DFT results

Compound & Symmetry & System & Theory & Result \\
\hline
ordered Cd₀.₅Zn₀.₅Te & P3m1 & -1% uniaxial strain along [11-20] & MACE-MPA-0 (machine-learned potential) & frequency of the lowest Γ-point optical mode (negative values denote imaginary frequencies) 34.17 cm⁻¹ \\
RuB2 & Pmmn & +2% uniaxial strain along [001], other dimensions held & MACE-MPA-0 (machine-learned potential) & frequency of the lowest Γ-point optical mode (negative values denote imaginary frequencies) 143.2 cm⁻¹ \\
CoPdB & Ima2 & - & PET-OMat-S (machine-learned potential) & frequency of the lowest Γ-point optical mode (negative values denote imaginary frequencies) -111.3 cm⁻¹ \\
PbI₂ (lead(II) iodide) & - & nanosheet & rSCAN & frequency of the lowest Γ-point optical mode (negative values denote imaginary frequencies) 53.75 cm⁻¹ \\
TiW & Cmmm & - & PET-MAD-S 1.6 (machine-learned potential) & frequency of the lowest Γ-point optical mode (negative values denote imaginary frequencies) 141.7 cm⁻¹ \\
ordered Sn₀.₅Si₀.₅O₂ & I4̄m2 & - & rigid-ion Morse (force field) & frequency of the lowest Γ-point optical mode (negative values denote imaginary frequencies) 43.39 cm⁻¹ \\
ScInSi₂O₇ & C2 & - & SevenNet-0 (machine-learned potential) & frequency of the lowest Γ-point optical mode (negative values denote imaginary frequencies) 119.4 cm⁻¹ \\
GaScAl₂O₆ & Imm2 & - & DFT (PBEsol) & frequency of the lowest Γ-point optical mode (negative values denote imaginary frequencies) 56.50 cm⁻¹; average high-frequency dielectric constant 4.280; static refractive index n(0) averaged over directions 2.069 \\
ordered Mg₀.₂₅Zn₀.₇₅Se & P3m1 & - & r²SCAN+D3(BJ)-ATM & frequency of the lowest Γ-point optical mode (negative values denote imaginary frequencies) 39.83 cm⁻¹; average high-frequency dielectric constant 5.774; static refractive index n(0) averaged over directions 2.403 \\
Al4PAs2Sb & Pm & - & DFT (PBE) & frequency of the lowest Γ-point optical mode (negative values denote imaginary frequencies) 57.09 cm⁻¹ \\
C2Si & P3m1 & -2.4% biaxial strain in the (0001) plane & Tersoff (force field) & frequency of the lowest Γ-point optical mode (negative values denote imaginary frequencies) 272.2 cm⁻¹ \\
Sc3In2N5 & I4/mmm & -2% biaxial strain in the (001) plane & PET-OMat-S (machine-learned potential) & frequency of the lowest Γ-point optical mode (negative values denote imaginary frequencies) 101.6 cm⁻¹ \\